{"compound": "the aqueous oxidation of the Si-Ge bond of Si(GeH3)(OH)2-GeH3 (a cluster model of SiGe) by peracetic acid with HF", "system": "3 further explicit waters, etchant at 1 mol/L, its parts already together, multistep oxidation", "method": "PBE0-D3(BJ)/SMD//B3LYP-D4", "remark": "this method missed its lab check", "Gibbs energy of the reactant complex relative to the separated reactants (25 °C) [kJ/mol]": 5.7, "Gibbs energy of the first transition state relative to the separated reactants (Si-O forms and H transfer, 25 °C) [kJ/mol]": 67.6, "Gibbs energy of the intermediate relative to the separated reactants (adduct, 25 °C) [kJ/mol]": 49.8, "Gibbs energy of the second transition state relative to the separated reactants (Ge-O forms, Si-Ge breaks and O-O breaks, 25 °C) [kJ/mol]": 69.9, "Gibbs energy of the product complex relative to the separated reactants (25 °C) [kJ/mol]": -457.0}
{"compound": "oxidative attack of aqueous HO₂⁻ on the Si–Ge bond of the SiH₂(OH)–Ge(GeH₃)₃ cluster model of SiGe", "system": "3 extra explicit H2O, [etchant] = 1 M, multistep oxidation pathway", "method": "r²SCAN-D4/SMD//B3LYP-D4", "remark": "this method missed its lab check", "Gibbs energy of the reactant complex relative to the separated reactants (25 °C) [kJ/mol]": -13.1, "Gibbs energy of the first transition state relative to the separated reactants (Si-O forms, 25 °C) [kJ/mol]": 19.1, "Gibbs energy of the intermediate relative to the separated reactants (adduct, 25 °C) [kJ/mol]": -12.4, "Gibbs energy of the second transition state relative to the separated reactants (Ge-O forms, Si-Ge breaks, O-O breaks and H transfer, 25 °C) [kJ/mol]": -23.3, "Gibbs energy of the product complex relative to the separated reactants (25 °C) [kJ/mol]": -437.7}
{"compound": "oxidation of the Ge–Ge bond in the Ge model cluster Ge(GeH₃)(OH)₂-GeH₃ by aqueous Cl₂", "system": "one-step oxidation pathway at c_etchant = 1 M, model with 3 additional explicit H₂O", "method": "LC-ωPBE-D3(BJ)/SMD//B3LYP-D4", "remark": "this method missed its lab check", "Gibbs energy of the reactant complex relative to the separated reactants (25 °C) [kJ/mol]": 16.8, "Gibbs energy of the transition state relative to the separated reactants (2 Ge-Cl bonds form, Ge-Ge breaks and Cl-Cl breaks, 25 °C) [kJ/mol]": 100.7, "Gibbs energy of the product complex relative to the separated reactants (25 °C) [kJ/mol]": -299.8}
{"compound": "F⁻ attack on a Ge(SiH₃)(OH)₂-SiH₃ cluster representing SiGe with Ge–Si bond rupture in aqueous medium", "system": "associative attack at 1 molar etchant, with 2 more water molecules included explicitly", "method": "ωB97M-V/C-PCM//B3LYP-D4", "remark": "this method missed its lab check", "Gibbs energy of the reactant complex relative to the separated reactants (25 °C) [kJ/mol]": 5.5, "Gibbs energy of the first transition state relative to the separated reactants (Ge-F forms, 25 °C) [kJ/mol]": 23.6, "Gibbs energy of the first intermediate relative to the separated reactants (adduct, 25 °C) [kJ/mol]": 20.1, "Gibbs energy of the second transition state relative to the separated reactants (Ge-Si breaks, 25 °C) [kJ/mol]": 93.6, "Gibbs energy of the second intermediate relative to the separated reactants (with the bond broken and a new group on the center, 25 °C) [kJ/mol]": 88.6, "Gibbs energy of the third transition state relative to the separated reactants (H transfer, 25 °C) [kJ/mol]": 96.2}
{"compound": "oxidative attack of aqueous HO₂⁻ on the Si–Ge bond of the SiH(GeH₃)₂–GeH₃ cluster model of SiGe", "system": "3 extra explicit H2O, [etchant] = 1 M, multistep oxidation pathway", "method": "ωB97M-V/SMD//B3LYP-D4", "remark": "this method missed its lab check", "Gibbs energy of the reactant complex relative to the separated reactants (25 °C) [kJ/mol]": 21.4, "Gibbs energy of the first transition state relative to the separated reactants (Si-O forms, 25 °C) [kJ/mol]": 34.3, "Gibbs energy of the intermediate relative to the separated reactants (adduct, 25 °C) [kJ/mol]": 18.1, "Gibbs energy of the second transition state relative to the separated reactants (Ge-O forms, Si-Ge breaks and O-O breaks, 25 °C) [kJ/mol]": 63.3, "Gibbs energy of the product complex relative to the separated reactants (25 °C) [kJ/mol]": -406.5}
{"compound": "Si-O bond breaking by HF(aq) in SiO₂ modeled as a Si(OH)₃-OSi(OH)₃ cluster", "system": "associative attack at 1 molar etchant, with 3 more water molecules included explicitly", "method": "ωB97M-V/C-PCM//B3LYP-D4", "remark": "this method missed its lab check", "Gibbs energy of the reactant complex relative to the separated reactants (25 °C) [kJ/mol]": 20.4, "Gibbs energy of the first transition state relative to the separated reactants (Si-F forms, 25 °C) [kJ/mol]": 62.7, "Gibbs energy of the first intermediate relative to the separated reactants (adduct, 25 °C) [kJ/mol]": 32.9, "Gibbs energy of the second transition state relative to the separated reactants (H transfer, 25 °C) [kJ/mol]": 34.2, "Gibbs energy of the second intermediate relative to the separated reactants (adduct, 25 °C) [kJ/mol]": 27.9, "Gibbs energy of the third transition state relative to the separated reactants (Si-O breaks, 25 °C) [kJ/mol]": 33.6}
{"compound": "breaking of the Ge–H bond in GeH₃-H by aqueous OH⁻", "system": "associative attack at 1 molar etchant, with 3 more water molecules included explicitly", "method": "r²SCAN-D4/SMD//B3LYP-D4", "remark": "this method missed its lab check", "Gibbs energy of the reactant complex relative to the separated reactants (25 °C) [kJ/mol]": 29.6, "Gibbs energy of the first intermediate relative to the separated reactants (adduct, 25 °C) [kJ/mol]": 105.2, "Gibbs energy of the second intermediate relative to the separated reactants (with the bond broken and a new group on the center, 25 °C) [kJ/mol]": 103.2, "Gibbs energy of the third transition state relative to the separated reactants (H transfer, 25 °C) [kJ/mol]": 99.8, "Gibbs energy of the product complex relative to the separated reactants (25 °C) [kJ/mol]": 10.2}
{"compound": "Si-Si scission by HF₂⁻(aq) (Si model cluster: SiH₂(OH)-SiH₂SiH₃)", "system": "associative attack at 1 molar etchant, with 3 more water molecules included explicitly", "method": "ωB97M-V/SMD//B3LYP-D4", "remark": "this method missed its lab check", "Gibbs energy of the reactant complex relative to the separated reactants (25 °C) [kJ/mol]": 19.6, "Gibbs energy of the first transition state relative to the separated reactants (Si-F forms, 25 °C) [kJ/mol]": 49.2, "Gibbs energy of the first intermediate relative to the separated reactants (adduct, 25 °C) [kJ/mol]": 31.0, "Gibbs energy of the second transition state relative to the separated reactants (Si-Si breaks, 25 °C) [kJ/mol]": 53.1, "Gibbs energy of the second intermediate relative to the separated reactants (with the bond broken and a new group on the center, 25 °C) [kJ/mol]": 38.0, "Gibbs energy of the third transition state relative to the separated reactants (2 H transfers, 25 °C) [kJ/mol]": 47.7}